Calculated properties

| Formula | Case | Theory | Remark | Potential energy over the perfect crystal's (at the trajectory's highest frame) [eV] |
|---|---|---|---|---|
| MoS<sub>2</sub> | Mo primary knock-on atom (PKA), 2H polytype, coordination 6 to S, 150-atom box at 0 K, r2SCAN+rVV10-relaxed lattice, recoil direction about 3° from [10-10], 65° away from a neighbour bond, impact parameter 1.4 Å relative to the Mo atom 2.8 Å ahead, single 51.4 eV recoil trajectory | RPBE on r²SCAN geometries | not checked against measurements | 39.25 |